{"formula": "GaMo2C", "sg": "R3m, no. 160", "case": "Mn dopant on a Mo site (Mn_Mo) (site 1 of 2), 7.14% Mn doping", "xc": "PBEsol", "electronic DOS in a window of about ±0.4 eV centered on the Fermi energy [states/eV per atom]": 0.545, "spin polarization near the Fermi level [%]": 0.39, "total magnetic moment per cell [Bohr magnetons]": 2.613, "largest local magnetic moment (spin contribution) [Bohr magnetons]": 2.136}